The (40-1) surface of Hf2Zr3N4 in C2/m was studied in r2SCAN, where its electron work function equals 2.81 eV.